Within r²SCANh, Zn₁₆Hf₇RuO₃₂ (C2/m) (remark: the magnetic order is undecided) is found to have a maximum magnetic moment on an individual atom of 1.21 μB and a magnetisation μ0M of 0.03 T.
CrVW₂O₈ (C2/m) was studied in r²SCAN+U, where its maximum magnetic moment on an individual atom equals 2.48 μB, its magnetisation μ0M equals 0.63 T and its ferromagnetic stabilization energy relative to the lowest competing magnetic order equals 6 meV per magnetic atom.